Simulation summary

At the GGA-PBEsol level, the band of the antisymmetric deformation of CH3 bonded to C (mixed with the scissor of CH2 bonded to two C; 2 modes per cell) at the reacting site before the step O-H* + O-Si(nPr)Cl2* → (O)2Si(nPr)Cl* + HCl (earlier: Si(nPr)Cl3 binds at O-H and loses Cl as HCl) on a-SiO2 terminated by OH at an areal density of 4.1 nm⁻² (A_cell = 1.5 nm²) (remark: not checked against measurements; one small patch, and a learned potential made the glass; rough, from few k-points) shows an absolute IR intensity A per cell (E ∥ surface, both directions summed) of 13 km/mol. According to rev-vdW-DF2, the band of the scissor of NH2 bonded to Hf and Si (mixed with the scissor of NH2 bonded to Hf; 3 modes per cell) at the reacting site after the step N-HfCl2(NH2)* + NH3 → N-HfCl(NH2)2* + HCl (earlier: HfCl4 binds at N-H and loses Cl as HCl, then NH3 replaces the grafted group's Cl with NH2, releasing HCl) on β-Si3N4(0001) with 6.0 NH2 and 6.0 NH per nm² (1.5 nm² cell) (remark: not checked against measurements; the product may have lower forms) has an integrated IR absorption intensity per cell, polarised along the surface normal of 18 km/mol.